{"compound": "amorphous indium gallium zinc oxide with an atomic ratio of In:Ga:Zn = 2:3:1", "system": "O atom (bonded to 2 Ga and 1 Zn at 1.81 to 1.96 Å), non-defective cell, melt-quench realization 7", "method": "LAK on r2SCAN geometries", "remark": "such values missed their lab check; a learned potential made the glass", "nuclear quadrupole coupling constant C_Q of ¹⁷O [MHz]": 3.89}
{"compound": "single Mn atom adsorbed at an A-type, square-microfaceted step of Ag(111)", "method": "r2SCAN+rVV10", "remark": "the adatom is metastable, as it's lower once it enters or rearranges the surface", "adatom energy at the step bottom relative to the terrace [eV]": -0.634}
{"compound": "the reaction Al(CH3)2Cl* → Al(CH3)Cl* + CH3* on Al-terminated Al3Ta(110) precovered with 3.6 N(CH3)2 per nm²", "system": "1.4 nm² cell", "method": "r2SCAN+rVV10//rev-vdW-DF2", "remark": "the same calculation in rev-vdW-DF2 missed its lab check on clean surfaces' barriers; the layer rearranges into a higher form than its reference, and a lower one may exist; the clean surface was searched harder than the layer; the clean surface's value is doubtful", "transition-state energy relative to that on the clean surface, both referenced to the gas phase [eV]": 0.97}
{"compound": "the gas-phase reaction [ZnCl(OMe)]2 → 2 ZnCl(OMe)", "method": "a collision-limit estimate on ωB97M-V//PBE0-D3(BJ)", "remark": "not checked against measurements", "log10 of an upper bound on the high-pressure rate constant in s⁻¹ at 200 °C": -1.9, "log10 of an upper bound on the high-pressure rate constant in s⁻¹ at 300 °C": 1.8}
{"compound": "Ni3Si", "space_group": "Pm-3m", "system": "calcium dopant on a nickel site", "method": "r2SCAN meta-GGA", "remark": "not checked against measurements", "defect formation energy of dissolved Ca, chemical potentials fixed by bulk Ca and bulk Ni [eV]": 3.28}
{"compound": "amorphous gallium-zinc oxide (1:5 Ga:Zn)", "system": "O atom (bonded to 1 Ga and 2 Zn; 2.64 Å from the defect) at an O vacancy holding two H (charge 0; as two H on metals; the missing O was bonded to 1 Ga and 3 Zn; nearest metals Zn at 1.6 Å, Ga at 2.0 Å, Zn at 2.2 Å, Zn at 2.3 Å and Ga at 3.3 Å)", "method": "HSE06 on r2SCAN geometries", "remark": "such values missed their lab check; a learned potential made the glass", "nuclear quadrupole coupling constant C_Q of ¹⁷O [MHz]": 5.93}
{"compound": "monoclinic HfO2(001) hydroxylated to 7.6 bridged OH groups/nm²", "system": "C atom (in C2H6HfN; bonded to 3 H and N; one of 2 alike) of the adsorbed product of the step O-H* + (O)2Hf(NMe2)2* → (O)3Hf(NMe2)* + HNMe2 (earlier: Hf(NMe2)4 binds at O-H and loses NMe2 as HNMe2, then the grafted group loses NMe2 as HNMe2 to another O-H), surface coverage 0.95 nm⁻²", "method": "PBEsol ΔSCF on r2SCAN+rVV10 geometries", "remark": "its lab check passed, but had no case like this; the product may have lower forms", "E_B(C 1s) (adsorbate-free surface E_vac = 0, calibrated to one experimental line) [eV]": 290.15}
{"compound": "reaction Ni(iPr-dad)2(g) + 1/3 Si3H8(g) → NiSi(s) + 2 iPr-dad(g) + 4/3 H2(g)", "system": "iPr-dad: 1,4-diisopropyl-1,4-diazabutadiene", "method": "optB88-vdW//rev-vdW-DF2", "remark": "this method missed its lab check, putting depositions too far uphill", "ZPE-uncorrected reaction energy (electronic energies only) [eV]": -0.14, "free energy change of the reaction at 200 °C, 1 bar of each gas [eV]": -1.77, "free energy change of the reaction at 300 °C, 1 bar of each gas [eV]": -2.08, "free energy change of the reaction at 400 °C, 1 bar of each gas [eV]": -2.39}
{"compound": "CoAl", "space_group": "Pm-3m", "system": "interstitial argon, argon pressure of 1 bar, provided no compound is formed", "method": "r2SCAN+rVV10 on rescaled r2SCAN geometries", "remark": "not checked against measurements; run without spin, though r2SCAN would give the crystal moments; the small cell strains the interstitial, raising its energy", "log10 of the argon solubility (atoms per host atom) at 100 °C": -195.8, "log10 of the argon solubility (atoms per host atom) at 400 °C": -111.5, "log10 of the argon solubility (atoms per host atom) at 800 °C": -72.3}
{"compound": "amorphous indium-gallium oxide (1:1 In:Ga)", "system": "O atom (bonded to 3 Ga at 1.88 to 1.94 Å), non-defective cell, melt-quench realization 5", "method": "LAK on r2SCAN geometries", "remark": "such values missed their lab check; a learned potential made the glass", "nuclear quadrupole coupling constant C_Q of ¹⁷O [MHz]": 4.36}
{"compound": "the aqueous cleavage of the B-O bond of BF2-OSi(OH)3 (a cluster model of borosilicate glass) by F⁻ with NH4⁺", "system": "3 further explicit waters, etchant at 1 mol/L, its parts already together, associative path", "method": "ωB97M-V/SMD//B3LYP-D4", "remark": "this method missed its lab check", "in vacuo electronic energy contribution to the free energy of activation at 25 °C [kJ mol⁻¹]": 82.1, "continuum solvation contribution to ΔG‡ at 25 °C [kJ mol⁻¹]": 30.2, "ZPE correction to the activation free energy at 25 °C [kJ mol⁻¹]": -5.1, "thermal enthalpy term in the activation free energy at 25 °C [kJ mol⁻¹]": -1.8, "entropic barrier −TΔS‡ at 25 °C [kJ mol⁻¹]": 2.0}
{"compound": "amorphous indium gallium zinc oxide with an atomic ratio of In:Ga:Zn = 3:2:1", "system": "In atom (bonded to 6 O at 2.13 to 2.32 Å), non-defective cell, melt-quench realization 8", "method": "LAK on r2SCAN geometries", "remark": "such values missed their lab check, which had only other elements; a learned potential made the glass", "C_Q (e²qQ/h) of ¹¹⁵In [MHz]": 190}
{"compound": "V-doped 2H-MoTe2 (P63/mmc) with 2% of Mo sites substituted (2.6×10²⁰ cm⁻³)", "system": "non-SOC calculation, bulk layered phase, ordered array of charge-neutral dopants, undoped lattice constants from r2SCAN+rVV10", "method": "r2SCAN on r2SCAN+rVV10 geometries", "remark": "not checked against measurements; the sampled k-points may miss some valleys", "E_V − E_F (undoped host with the same number of holes in jellium) [eV]": 0.096}
{"compound": "reaction Si(OH)3-OH + H2O (Si–O cleavage, aq)", "system": "+6 explicit H2O, pure H2O, associative", "method": "LC-ωPBE-D3(BJ)/SMD//B3LYP-D4", "remark": "this method missed its lab check", "G(reactant complex) − G(separated reactants) at 25 °C [kJ mol⁻¹]": 8.6, "relative free energy ΔG of the adduct IM1 at 25 °C (separated reactants taken as zero) [kJ mol⁻¹]": 72.1, "Gibbs free energy of TS2 (2 H transfers) relative to the separated reactants at 25 °C [kJ mol⁻¹]": 75.1, "Gibbs free energy of the second intermediate (adduct) relative to the separated reactants at 25 °C [kJ mol⁻¹]": 56.9, "free energy at 25 °C of the third activated complex (cleavage of the Si-O bond) with the separated reactants taken as zero [kJ mol⁻¹]": 57.8, "product-complex free energy at 25 °C, referenced to the free reactants [kJ mol⁻¹]": 12.6}
{"compound": "amorphous indium gallium zinc oxide with an atomic ratio of In:Ga:Zn = 1:4:1", "system": "Ga atom (bonded to 4 O; 2.15 Å from the defect) at an O vacancy (charge +2; the missing O was bonded to 2 Ga and 1 Zn; nearest metals Ga at 2.2 Å, Zn at 2.5 Å, Ga at 2.9 Å, Ga at 3.0 Å and Ga at 3.2 Å)", "method": "LAK on r2SCAN geometries", "remark": "such values missed their lab check; a learned potential made the glass; includes a lasting rearrangement of the glass", "C_Q(⁷¹Ga) [MHz]": 18.6}
{"compound": "gadolinium-doped Hf0.5Zr0.5O2 in the polar Pca2_1 phase, Gd on 12.5% of cation sites with compensating V_O on 3.12% of O sites", "system": "(111) epitaxial film, biaxial strain of +2%, alloy modelled by one Hf14Zr14Gd4O62 SQS, spatially uniform switching by oxygen transit through the metal planes, via Pbcm", "method": "r2SCAN meta-GGA", "remark": "not checked against measurements; the polar phase is strongly distorted", "ferroelectric switching barrier [meV per formula unit]": 188.2, "end-point energy difference of the switching path (final minus initial) at fixed dopant arrangement [meV per formula unit]": 22.7, "half the switched polarization along c [μC/cm²]": 74.5}
{"compound": "α-cristobalite SiO2(101) with 4.9 single silanols per nm²", "system": "reaction O-AlMeCl* + H2O2 → O-AlCl(OOH)* + CH4 (co-reactant's ligand exchange; following O-H* + AlMe2Cl → O-AlMeCl* + CH4; the grafted Al is bonded to one O and one OH of the surface), 1.63 nm² cell", "method": "transition-state theory on HSE06-D3(BJ)//r2SCAN+rVV10 with a CCSD(T) cluster correction", "remark": "r2SCAN+rVV10 missed its lab check on barriers", "log10 of the reaction rate per free site (s⁻¹) from the gas phase at 1 Torr and 100 °C": -4.4, "log10 of the reaction rate per free site (s⁻¹) from the gas phase at 1 Torr and 200 °C": -3.3, "log10 of the reaction rate per free site (s⁻¹) from the gas phase at 1 Torr and 300 °C": -2.6, "log10 of the reaction rate per free site (s⁻¹) from the gas phase at 1 Torr and 400 °C": -2.1, "base-10 logarithm of the forward reaction rate constant (s⁻¹) from the adsorbed complex at 100 °C": -3.2, "base-10 logarithm of the forward reaction rate constant (s⁻¹) from the adsorbed complex at 200 °C": 0.0}
{"compound": "amorphous In-Zn oxide (In:Zn = 2:1)", "system": "O atom (bonded to 2 In and 2 Zn; 3.32 Å from the defect) at an O vacancy (charge +2; the missing O was bonded to 4 In; nearest metals In at 2.1 Å, In at 2.3 Å, In at 2.5 Å, In at 2.6 Å and In at 3.3 Å)", "method": "r2SCAN meta-GGA", "remark": "not checked against measurements; a learned potential made the glass; without the cell's charged background, about 0.2 eV higher per unit of positive charge; with the core hole its sign may differ", "initial-state chemical shift of the O 1s binding energy from its mean in the defect-free film [eV]": -0.20, "initial-state oxygen 1s core-electron binding energy minus that of the same atom without the defect [eV]": 0.16}
{"compound": "surface reaction NH3_ads → NH2_ads + H_ads on Ir(111) with 1.9 × 10¹⁴ cm⁻² of preadsorbed CH2CHCH2", "system": "slab cell with a surface area of 1.03 nm²", "method": "rev-vdW-DF2", "remark": "this method missed its lab check on clean surfaces' barriers", "reaction barrier measured from the adsorbed reactant [eV]": 1.19, "E_TS − E(separately adsorbed products) [eV]": 0.96, "transition-state energy relative to that on the clean surface, both referenced to the gas phase [eV]": 0.20}
{"compound": "rutile-type TiO2 with 1 Zn and 2 Sb substituted on the Ti sublattice per 16-formula-unit cell", "system": "most stable of the configurations tested, unstressed, P1 space group", "method": "r2SCAN+rVV10", "remark": "not checked against measurements; the rutile cell can't hold a distortion that may lower it; its symmetry isn't settled", "average Ti bond length [Å]": 1.954, "smallest nearest-neighbor distance around Ti [Å]": 1.850, "Ti-site ECoN": 5.9, "Δr_max(Ti) from the ideal site [Å]": 0.11, "average Sb bond length [Å]": 1.972, "smallest nearest-neighbor distance around Sb [Å]": 1.939}
{"compound": "the reaction HCHO* → HCO* + H* on Al/Cu-terminated η2-CuAl(001) (axes b < c < a)", "method": "harmonic transition-state theory on RPBE//rev-vdW-DF2", "lg(k_fwd/s⁻¹) at 200 °C": 4.8, "lg(k_fwd/s⁻¹) at 300 °C": 6.2, "lg(k_fwd/s⁻¹) at 400 °C": 7.2, "log10(k_rev/s⁻¹) at 300 °C, per site at unit coverages": 11.0, "log10 of the reactive sticking probability at 300 °C": 0.0}
{"compound": "non-crystalline InGaZnO4 formed by cooling at 3 kelvin per picosecond", "system": "O atom (neighbours Ga at 1.74 Å (which has 3 O), Zn at 1.95 Å (4 O), Zn at 2.00 Å (4 O); 3.03 Å from the defect) at an O vacancy (charge +2; the missing O was bonded to 1 In, 1 Ga and 1 Zn; nearest metals Zn at 2.2 Å, Ga at 2.5 Å, In at 2.7 Å, Ga at 3.2 Å and In at 3.4 Å), broadened by 1 eV, energy scale aligned to the experimental peak of ZnO", "method": "LAK with a full core hole on r2SCAN geometries", "remark": "not checked against measurements; a learned potential made the glass", "O K-edge absorption cross section at the 1st of 4 peaks [Mb]": 0.77, "maximum cross-section σ_max of O K-edge absorption peak 2 of 4 [Mb]": 0.77, "O K-edge absorption cross section at the 3rd of 4 peaks [Mb]": 0.82, "O K-edge absorption cross section at the 4th of 4 peaks [Mb]": 0.55}
{"compound": "F-covered AlN(0001) (3 F per 4 topmost Al)", "system": "In atom (in C2H6In; bonded to 2 C, and to 2 F of the surface) of reacted InMe3 (split into C2H6In (on Al and F) and CH3 (on Al)), surface coverage 1.00 nm⁻²", "method": "r2SCAN+rVV10", "remark": "the slab has an unscreened polarization field; other products may be lower", "min. In-C bond distance [Å]": 2.10, "longest In–C bond length [Å]": 2.15, "adsorbate–surface In–F bond length [Å]": 2.22, "height above the topmost non-hydrogen atom of the adsorbate-free surface [Å]": 1.5}
{"compound": "H-covered Si0.5Ge0.5(100) surface (2×1, 1 H on each dimer atom)", "system": "etch step (*Ge)(*Si)(*SiH)Ge(OH) + H2O(g) → (*Ge)(*SiH)Ge(OH)2 + *SiH (H2O breaking the Ge-Si back bond), Ge bound before reaction to one O (1.81 Å), two Si (2.40 and 2.48 Å) and another Ge (2.45 Å), of which the 2.40 Å bond breaks, 1.22 nm² in-plane cell", "method": "HSE06-D3(BJ)//r2SCAN+rVV10 with a ωB97M-V cluster correction", "remark": "r2SCAN+rVV10 missed its lab check on barriers; one random arrangement of the alloy", "E_a (from the adsorbed state) [eV]": 1.97, "relative TS energy (separated reactants = 0) [eV]": 1.50, "back-reaction barrier [eV]": 1.21}
{"compound": "O vacancy–N complex in the interface region of Al2O3 on the As-terminated (001) surface of In0.5Ga0.5As", "system": "1.0 Å into amorphous Al2O3 from interface 1, the upper As-terminated In0.5Ga0.5As(001) face against Al2O3", "method": "HISS", "remark": "one site in one model; includes a wider rearrangement of the stack; not checked against measurements", "E_pass (vs. N2 molecules, E_F at In0.5Ga0.5As midgap, exothermic if negative) [eV]": -1.36, "passivation energy E_pass (NH3 in, 3/2 H2 out, negative = exothermic) at midgap Fermi level of In0.5Ga0.5As [eV]": -0.13}
{"compound": "substitutional Be on the Ti site in amorphous TiSi", "system": "mean of the per-site values", "method": "PBEsol on r2SCAN geometries", "remark": "not checked against measurements; a learned potential made the glass; some hops end in hardly any well; sites were chosen for an easy hop of the host's atom", "vacancy-mediated migration barrier into an adjacent Ti vacancy [eV]": 0.24}
{"compound": "W", "space_group": "Im-3m", "system": "free-standing 1.12 nm thick (110) film, 5 atomic layers thick, top surface covered by an ordered hydrogen overlayer at 7 atoms nm⁻², T = 300 K, current ∥ [001]", "method": "PBEsol + non-self-consistent spin-orbit coupling on rescaled r2SCAN geometries", "remark": "not checked against measurements", "ballistic electrical conductance per unit transverse length [G₀/nm]": 13.9, "ballistic conductance per unit area [×10¹⁵ S/m²]": 0.965, "(G_bal/A)/(G_bal/A)_bulk": 1.08, "electrical conductivity normalized to the bulk value for the same constant relaxation time": 0.766, "fraction of the adsorbate-free film's ballistic conductance along the same lattice direction": 0.860}
{"compound": "gaseous P(iPr)3", "system": "name: triisopropylphosphine", "method": "ωB97X-D3(BJ)", "center-to-ligand d_min(P–C) [Å]": 1.860, "longest P–C distance from the central atom to a ligand [Å]": 1.871, "minimum C-P-C angle [deg]": 103, "max. bond angle C-P-C [deg]": 104}
{"compound": "A-type La2O3", "system": "oxygen self-interstitial complexed with the oxygen self-interstitial, charge -2, on the O site with 6 La at 2.73 Å, atom: O with 1 O at 1.46 Å and 4 La at 2.46 to 3.19 Å, part of the defect", "method": "r2SCAN meta-GGA", "net Bader charge on O in the ground state [e]": -0.76}
{"compound": "YCoGe2", "space_group": "Cmcm", "method": "DFT (PBEsol)", "remark": "not checked against measurements", "(ρ₀λ)_a, constant mean free path [×10⁻¹⁶ Ω m²]": 11.3, "ρ₀λ product along b (constant mean free path approximation) [×10⁻¹⁶ Ω m²]": 34.5, "ρλ along the c axis at constant λ [×10⁻¹⁶ Ω m²]": 9.15, "directionally averaged resistivity–mean free path product, constant-λ approximation [×10⁻¹⁶ Ω m²]": 13.2}
{"compound": "clean (10-10) surface of GaN", "system": "surface N atom (bonded to H and 3 Ga; level with the adsorbate-free surface's top heavy atom) beside reacted iPrOH (split into C3H7O (on Ga) and H (on N)), surface coverage 1.01 nm⁻²", "method": "r2SCAN+rVV10", "remark": "other products may be lower", "bond distance R(N–H) [Å]": 1.02, "min. N-Ga bond distance [Å]": 1.93, "longest N–Ga bond length [Å]": 1.96}
{"compound": "the reaction AlClI2* → AlI2* + Cl* on Al/Cu-terminated θ-CuAl2(101)", "method": "harmonic transition-state theory on r2SCAN+rVV10//rev-vdW-DF2", "remark": "the same calculation in rev-vdW-DF2 missed its lab check on barriers", "lg(k_fwd/s⁻¹) at 200 °C": 10.3, "lg(k_fwd/s⁻¹) at 300 °C": 10.7, "lg(k_fwd/s⁻¹) at 400 °C": 11.0, "log10(k_rev/s⁻¹) at 300 °C, per site at unit coverages": 11.5, "log10 of the reactive sticking probability at 300 °C": 0.0}